Calculated properties

r²SCAN with the gap of HSE06, with independent particles run on Mn3V2O8 (space group Cmce) finished: 248 nm k value of the film = 1.13, n (film, λ = 248 nm) = 2.08
r²SCAN, with independent particles run on orthorhombic Ba6Ag2Zn (space group Fmmm) finished: 248 nm k value of the film = 1.40, n (film, λ = 248 nm) = 1.04
r²SCAN, with independent particles run on Ba2LuIrO6 (space group Fm-3m) finished: 248 nm k value of the film = 0.17, n (film, λ = 248 nm) = 2.64
r²SCAN, with independent particles run on tetragonal La3ZrPd12 (space group P4/mmm) finished: 248 nm k value of the film = 2.85, n (film, λ = 248 nm) = 2.08
r²SCAN+U with the gap of HSE06, with independent particles run on Ag2CuFeO4 (space group P2/m) finished: 248 nm k value of the film = 1.58, n (film, λ = 248 nm) = 2.73
r²SCAN, with independent particles run on orthorhombic Ba4Ir3O10 (space group Cmce) finished: 248 nm k value of the film = 0.64, n (film, λ = 248 nm) = 2.73
r²SCAN+U with the gap of HSE06, with independent particles run on Cu2GaO2(BO3) (space group P21/c) finished: 248 nm k value of the film = 0.36, n (film, λ = 248 nm) = 2.21
r²SCAN+U with the gap of HSE06, with independent particles run on Li5Ni3Ti2O10 (space group P-1) finished: 248 nm k value of the film = 0.46, n (film, λ = 248 nm) = 2.44
r²SCAN+U, with independent particles run on tetragonal PdCr2O6 (space group P42/mnm) finished: 248 nm k value of the film = 1.88, n (film, λ = 248 nm) = 2.55
r²SCAN, with independent particles run on orthorhombic Sr5In2Bi6 (space group Pbam) finished: 248 nm k value of the film = 2.25, n (film, λ = 248 nm) = 1.46
r²SCAN with the gap of HSE06, with independent particles run on tetragonal LiBC (space group I4/mcm) finished: 248 nm k value of the film = 0.64, n (film, λ = 248 nm) = 1.36
r²SCAN, with independent particles run on tetragonal VFe6Ge (space group P4/mmm) finished: 248 nm k value of the film = 2.52, n (film, λ = 248 nm) = 1.62
r²SCAN, with independent particles run on tetragonal Ag6ZnIn2 (space group P42/mnm) finished: 248 nm k value of the film = 1.67, n (film, λ = 248 nm) = 0.95
r²SCAN+U with the gap of HSE06, with independent particles run on monoclinic Ca2NiTeO6 (space group P21/c) finished: 248 nm k value of the film = 0.16, n (film, λ = 248 nm) = 2.42
r²SCAN+rVV10, with independent particles run on CaTl2Bi (space group P4/mmm) finished: 248 nm k value of the film = 2.16, n (film, λ = 248 nm) = 1.30
r²SCAN+D4, with independent particles run on rhombohedral Sb4Te2S (space group R-3m) finished: 248 nm k value of the film = 2.43, n (film, λ = 248 nm) = 0.93